First-principles data

Formula & Space group & Theory & Result \\
\hline
Ti5ON4 & Immm & r²SCAN with the coupling to phonons & linear specific heat coefficient γ$_{el}$ (r2SCAN, incl. any SOC correction) 25.78 mJ/(mol K²) \\
Mg$_{2}$RhAg & P4/mmm, tetragonal & r²SCAN with the coupling to phonons & linear specific heat coefficient γ$_{el}$ (r2SCAN, incl. any SOC correction) 3.33 mJ/(mol K²) \\
Ca2YO3 & Immm & r²SCAN with the coupling to phonons & linear specific heat coefficient γ$_{el}$ (r2SCAN, incl. any SOC correction) 4.50 mJ/(mol K²) \\
Ti2CuSi2 & C2/m & r²SCAN with the coupling to phonons & linear specific heat coefficient γ$_{el}$ (r2SCAN, incl. any SOC correction) 7.40 mJ/(mol K²) \\
LiSn$_{4}$Se$_{5}$ & I4/m, tetragonal & Eliashberg theory (on r²SCAN's linear response, with PBEsol's spin-orbit correction) & linear specific heat coefficient γ$_{el}$ (r2SCAN, incl. any SOC correction) 13.97 mJ/(mol K²); anisotropic Eliashberg T$_{c}$ (r2SCAN, with any spin-orbit correction) 5.4 K; λ$_{ep}$ 0.93; superconducting critical temperature T$_{c}$ (isotropic Migdal–Eliashberg, r2SCAN, with any spin–orbit coupling correction) 5.3 K; r2SCAN pairing gap variation over the Fermi surface, with spin-orbit correction if any 26 %; defect-free London length λ$_{L}$ calculated with r2SCAN, including the spin-orbit correction if any 83 nm \\
NbPtSi & Pnma, orthorhombic & Eliashberg theory (on r²SCAN's linear response, with PBEsol's spin-orbit correction) & linear specific heat coefficient γ$_{el}$ (r2SCAN, incl. any SOC correction) 6.27 mJ/(mol K²); anisotropic Eliashberg T$_{c}$ (r2SCAN, with any spin-orbit correction) 4.5 K; λ$_{ep}$ 0.74; superconducting critical temperature T$_{c}$ (isotropic Migdal–Eliashberg, r2SCAN, with any spin–orbit coupling correction) 4.3 K; r2SCAN pairing gap variation over the Fermi surface, with spin-orbit correction if any 37 %; defect-free London length λ$_{L}$ calculated with r2SCAN, including the spin-orbit correction if any 104 nm \\
Sc$_{2}$GeS & R$\bar{3}$m, rhombohedral & r²SCAN with the coupling to phonons & linear specific heat coefficient γ$_{el}$ (r2SCAN, incl. any SOC correction) 2.18 mJ/(mol K²) \\
ThScSn & P6$_{3}$/mmc, hexagonal & Eliashberg theory (on r²SCAN's linear response, with PBEsol's spin-orbit correction) & linear specific heat coefficient γ$_{el}$ (r2SCAN, incl. any SOC correction) 11.34 mJ/(mol K²); anisotropic Eliashberg T$_{c}$ (r2SCAN, with any spin-orbit correction) 1.2 K; λ$_{ep}$ 0.52; superconducting critical temperature T$_{c}$ (isotropic Migdal–Eliashberg, r2SCAN, with any spin–orbit coupling correction) 1.0 K; defect-free London length λ$_{L}$ calculated with r2SCAN, including the spin-orbit correction if any 68 nm; coherence length ξ of the defect-free superconductor from r2SCAN, with any correction for spin-orbit interaction 315 nm \\
Hf$_{4}$O & Cmce, orthorhombic & Eliashberg theory (on r²SCAN's linear response, with PBEsol's spin-orbit correction) & linear specific heat coefficient γ$_{el}$ (r2SCAN, incl. any SOC correction) 7.02 mJ/(mol K²); anisotropic Eliashberg T$_{c}$ (r2SCAN, with any spin-orbit correction) 0.0 K; r2SCAN electron-phonon coupling constant λ including any spin-orbit correction 0.34; superconducting critical temperature T$_{c}$ (isotropic Migdal–Eliashberg, r2SCAN, with any spin–orbit coupling correction) 0.0 K; λ⟨ω²⟩ 114 meV²; ω$_{log}$ (r2SCAN, with any SOC correction) 14.1 meV \\
Tm3AsS2 & Immm & r²SCAN with the coupling to phonons & linear specific heat coefficient γ$_{el}$ (r2SCAN, incl. any SOC correction) 6.76 mJ/(mol K²) \\
HoRuSi$_{2}$ & P2$_{1}$/m, monoclinic & r²SCAN with the coupling to phonons & linear specific heat coefficient γ$_{el}$ (r2SCAN, incl. any SOC correction) 4.84 mJ/(mol K²) \\
La$_{2}$MgIn$_{8}$ & P4/mmm, tetragonal & r²SCAN with the coupling to phonons & linear specific heat coefficient γ$_{el}$ (r2SCAN, incl. any SOC correction) 19.45 mJ/(mol K²) \\